{"formula": "gaseous SnCl3(NC4H8)⁻", "case": "doublet, anion of: trichloro(pyrrolidino)tin", "xc": "ωB97X-D3(BJ)", "largest Cl-Sn-N angle [degrees]": 99}